Computed values

r2SCAN run on Ca2PI (space group R-3m) finished: density = 3.32 g cm⁻³, energy relative to the most stable decomposition products = -61 meV per atom, cohesive energy Ec = 3.84 eV atom⁻¹
r2SCAN run on In3AlO6 (space group R3) finished: net magnetization = 0.00 μB per atom
HSE06 run on cubic Cs2TlSbBr6 (space group Fm-3m) finished: theoretical Eg (direct) = 1.74 eV, density = 4.19 g cm⁻³, energy relative to the most stable decomposition products = 18 meV per atom
PBEsol run on LuMgPd2 (space group P4/mmm) finished: net magnetization = 0.00 μB per atom
HSE06 run on cubic germanium(II) telluride finished: theoretical Eg (direct) = 0.50 eV
r2SCAN+rVV10 run on NbO2Br (space group Pnma) finished: maximum eigenvalue of the hole effective-mass tensor = 5.35 m_e, VB1–VB2 splitting at the VBM = 0.12 eV, closest approach in energy of the next band to the lowest conduction band in the vicinity of the CBM = 0.00 eV, minimum VB1–VB2 splitting over states near the VBM = 0.00 eV, lightest in-plane electron effective mass = 0.42 m_e, in-plane electron effective mass anisotropy ratio (max/min) = 1.6
r2SCAN+rVV10 run on Ca3Pd2H7 (space group Immm) finished: net magnetization = 0.00 μB per atom
linear response in PBEsol run on rhombohedral Ba2Pt (space group R-3m) finished: λe-ph = 0.13
linear response in r2SCAN run on tetragonal LuAu2 (space group I4/mmm) finished: λep (r2SCAN) = 0.18
the Bethe-Salpeter equation (on r2SCAN's bands) run on monoclinic KBiO2 (space group C2/c) finished: lowest singlet exciton binding energy from the Bethe–Salpeter equation = 0.389 eV
phonons alone in r2SCAN, at 300 K run on B2 RhAl (space group Pm-3m) finished: electron mean free path λ at 300 K (r2SCAN) = 58.9 nm
PBEsol run on Ba3Pd2 (space group R-3m) finished: electron-phonon-coupling-weighted log-average phonon energy = 5.9 meV, λep⟨(ħω)²⟩ = 7 meV²
r2SCAN, of the electrons alone run on monoclinic SrPbI4 (space group P2/c) finished: birefringence magnitude = 0.103, RI = 2.180
r2SCAN, for the best-conducting or the mean polarisation run on Zr4PdZn (space group I422) finished: ħω_p of the lowest plasmon (most conductive polarisation or polarisation average) = 15.86 eV
G0W0 with spin-orbit coupling run on orthorhombic Na2GeAs2 (space group Ibam) finished: theoretical band gap Eg = 1.31 eV
r2SCAN run on CsYO2 (space group P63/mmc) finished: density = 5.71 g cm⁻³, energy relative to the most stable decomposition products = -40 meV per atom, cohesive energy Ec = 5.51 eV atom⁻¹
RPBE against the same mixture run on cubic Mo6IrSi (space group Pm-3), compare: mixture finished: RPBE formation energy with respect to the mixture of competing phases = 22 meV per atom
r2SCAN run on cubic MoZn7 (space group Fm-3m) finished: pressure coefficient dν/dP of the highest optical mode at Γ = 4.60 cm⁻¹ per GPa, Grüneisen parameter γ of the highest Γ-point mode = 2.22, γ_min for Γ-point modes with ω > 50 cm⁻¹ = 1.38, bulk modulus under hydrostatic pressure = 118 GPa, highest Γ-point phonon frequency without LO–TO splitting = 244 cm⁻¹
r2SCAN run on Lu2IrPd (space group Fm-3m) finished: density = 14.07 g cm⁻³, energy relative to the most stable decomposition products = -36 meV per atom, cohesive energy Ec = 6.00 eV atom⁻¹, DOS at the Fermi level = 0.41 per eV per atom
r2SCAN run on tetragonal Ti2Ag2Al (space group I4/mmm) finished: solar absorptivity of a planar surface = 41 %, localized surface plasmon resonance quality factor −ε1/ε2 at 300 nm = 0.04, reflectance at 300 nm = 39 %, light transmittance τv of a layer of thickness 10 nm under daylight illumination = 23 %, reflectance contrast between polarisations at 300 nm = 8 points, median-to-maximum ratio of the plasma frequencies along the three principal axes = 1
r2SCAN run on trigonal Li2AgF3 (space group P-3m1) finished: formation energy = -2.48 eV atom⁻¹
PBEsol run on rhombohedral Li12Zn3Al3Sn2 (space group R3m) finished: formation energy = -0.28 eV atom⁻¹
HSE06 run on rhombohedral Li2ZrMoO6 (space group R3) finished: volume = 10.7 Å³ per atom
r2SCAN, for the best-conducting or the mean polarisation run on PdPtIn4 (space group P4/mmm) finished: ħω_p of the lowest plasmon (most conductive polarisation or polarisation average) = 12.64 eV